- GeSbSe (space group C2/m): r²SCAN+rVV10 (remark: doubtful: it includes the strain energy of another functional's geometry) formation energy -0.09 eV/atom
- Ta-Nb compound Ta6Nb, (100)-oriented slab, ~10 Å thick ({210} of the parent cubic lattice), outermost Ta replaced by Hf: mBEEF density of states within about 0.2 eV of the Fermi level 1.354 states/eV per atom
- Rh-Cu-Al compound Rh2CuAl8 (space group C2/m), neutral rhodium vacancy (V_Rh), supercell size: 33 atoms: r²SCAN+rVV10+SOC density of states within about 0.4 eV of the Fermi level 0.277 states/eV per atom
- Ca-Ag-Al compound Ca3Ag2Al7 (space group R-3m): r²SCAN+D3(BJ)-ATM+SOC density of states within about 0.4 eV of the Fermi level 0.360 states/eV per atom